interstitial B at the Σ3 (111)[1-10] symmetric tilt grain boundary in CsCl-type NiAl, most stable site, one solute atom per 0.57 nm² by r2SCAN -> shortest B–Al interatomic distance involving the solute 2.17 angstrom, shortest B–Ni interatomic distance involving the solute 2.27 angstrom, net atomic charge of the B solute (Bader) -1.66 e, V_Vor(B solute) 9.7 Å³
interstitial B at the Σ5 (310)[001] symmetric tilt grain boundary in θ-CuAl2, most stable site, one solute atom per 0.91 nm² by r2SCAN -> shortest B–Al interatomic distance involving the solute 2.11 angstrom, shortest B–Cu interatomic distance involving the solute 2.21 angstrom, V_Vor(B solute) 10.7 Å³